Computed values

At the RPBE//rev-vdW-DF2 level, *CH₃CH₂OH → *CH₂CH₂OH + *H on CH₂CHCHCH₂*-precovered Mo(110), 1.8 CH₂CHCHCH₂* nm⁻² (simulation cell of 1.12 nm² in the surface plane) (remark: not checked against measurements; the layer has a lower arrangement that the search missed) shows an energy change of the surface reaction, each species adsorbed on its own of -0.05 eV.
As measured, CdTe (F-43m) has a defect level below the conduction band of 0.95 eV (for Ge, deep donor, Cd site). According to DD-RSH-CAM, Cd-site Ge in CdTe (remark: spin-orbit coupling matters here, and is left out) has a trap level E_t − E_v (2+/+) of 0.72 eV, a trap depth E_c − E_t (2+/+) of 1.25 eV, a trap level E_t − E_v (+/0) of 0.98 eV and a trap depth E_c − E_t (+/0) of 0.98 eV.
According to RPBE//r2SCAN+rVV10, the etch step CHF3(g) → CHF2 (on 1 Al and 1 O) + F (on 1 Al) (CHF3 breaking its C-F bond) on clean alpha-Al₂O₃ (1-102) (periodic slab with a lateral area of 1.22 nm²) (remark: not checked against measurements) has an activation energy E_a with respect to the adsorbed reactant state of 1.35 eV, a ΔE‡ measured from the separated reactants of 1.47 eV, a reverse barrier of 2.42 eV and an effective barrier (largest energy rise from an earlier to a later state along the pathway) of 1.47 eV.
According to HSE06 on r2SCAN+rVV10 geometries, substitutional yttrium at the Hf site in the 180° polarization domain wall lying on (010) in Pca2_1 HfO₂ (with the tetragonal pattern reversed and the polar layers in register, which is locally Pbca, at -2% biaxial strain across the polar axis, charge -1, defect at (0, 0, 0) of the non-polar parent's cell, one defect per 52 Å² of wall, wall moving with oxygen crossing the cation plane) (remark: not checked against measurements; uncorrected for its images' field, which can attract the wall) has a barrier to the wall stepping through the defect in the more favourable direction of 0.945 eV, an activation energy of the single wall step that crosses the defect, taken in the harder direction of 0.997 eV, an overall energy barrier for the domain wall to pass the defect, easier direction of 0.960 eV and a largest overall uphill energy for the domain wall to get past the defect, harder of the two directions of 0.997 eV.